When a Zn atom (neighbours O at 1.89, 1.91 and 1.92 Å; nearest metal Zn at 2.82 Å; 2.14 Å from the defect) at an O vacancy holding one H (charge 0; as H on metal; the missing O was bonded to 1 Ga and 3 Zn; nearest metals Zn at 1.7 Å, Zn at 2.0 Å, Zn at 2.1 Å, Ga at 2.2 Å and Zn at 3.3 Å) in gallium zinc oxide (amorphous, 1 Ga per 2 Zn) is calculated with r2SCAN (remark: not checked against measurements; a learned potential made the glass; the isotropic part lacks core polarization; this form is never the stable one in HSE06), the ⁶⁷Zn isotropic hyperfine parameter A_iso is 64.2 MHz, the ⁶⁷Zn hyperfine tensor eigenvalue closest to zero is 54.8 MHz, the intermediate-magnitude principal value of the ⁶⁷Zn hyperfine tensor is 60.5 MHz and the largest-magnitude principal value of the ⁶⁷Zn hyperfine tensor is 77.3 MHz. When a Zn atom (neighbours O at 1.89, 1.96 and 2.09 Å; H at 1.69 Å; nearest metal Zn at 2.71 Å; 1.69 Å from the defect) at an O vacancy holding one H (charge 0; as H on metal; the missing O was bonded to 1 Ga and 2 Zn; nearest metals Ga at 1.8 Å, Zn at 1.9 Å, Zn at 1.9 Å, Zn at 3.2 Å and Zn at 3.3 Å) in gallium zinc oxide (amorphous, 1 Ga per 5 Zn) is calculated with LAK on r2SCAN geometries (remark: not checked against measurements; a learned potential made the glass; it may ionize in a larger cell; the isotropic part lacks core polarization; this form is never the stable one in HSE06), the ⁶⁷Zn isotropic hyperfine parameter A_iso is 7.5 MHz, the ⁶⁷Zn hyperfine tensor eigenvalue closest to zero is 4.3 MHz, the intermediate-magnitude principal value of the ⁶⁷Zn hyperfine tensor is 6.6 MHz and the largest-magnitude principal value of the ⁶⁷Zn hyperfine tensor is 11.7 MHz. We ran LAK on r2SCAN geometries on a Zn atom (neighbours O at 1.80, 1.92 and 2.01 Å; nearest metal Ga at 3.08 Å; 2.19 Å from the defect) at an O vacancy with one H 3.7 Å away (charge 0; as H on metal; the missing O was bonded to 2 In and 1 Ga; the metals nearest to the vacant site are In at 2.0 Å, Zn at 2.2 Å, Zn at 2.6 Å, Zn at 2.7 Å and Ga at 2.9 Å) in a-InGaZnO4 (cooling rate 270 K/ps) (remark: not checked against measurements; a learned potential made the glass; it may ionize in a larger cell; the isotropic part lacks core polarization) and found that its ⁶⁷Zn isotropic hyperfine parameter A_iso is -6.8 MHz, its ⁶⁷Zn hyperfine tensor eigenvalue closest to zero is -3.2 MHz, its intermediate-magnitude principal value of the ⁶⁷Zn hyperfine tensor is -7.4 MHz and its largest-magnitude principal value of the ⁶⁷Zn hyperfine tensor is -9.7 MHz. We ran r2SCAN on a Zn atom (neighbours O at 1.86, 1.87 and 1.97 Å; nearest metal Ga at 2.89 Å; 2.34 Å from the defect) at an O vacancy (charge +1; the missing O was bonded to 2 Ga and 1 Zn; nearest metals Ga at 1.9 Å, Zn at 2.3 Å, Ga at 2.4 Å, Zn at 3.1 Å and Ga at 3.5 Å) in In-Ga-Zn oxide (amorphous, 1:1:2 metal atomic ratio) (remark: not checked against measurements; a learned potential made the glass; the isotropic part lacks core polarization; this form is never the stable one in HSE06) and found that its ⁶⁷Zn isotropic hyperfine parameter A_iso is 37.5 MHz, its ⁶⁷Zn hyperfine tensor eigenvalue closest to zero is 27.5 MHz, its intermediate-magnitude principal value of the ⁶⁷Zn hyperfine tensor is 35.2 MHz and its largest-magnitude principal value of the ⁶⁷Zn hyperfine tensor is 49.8 MHz.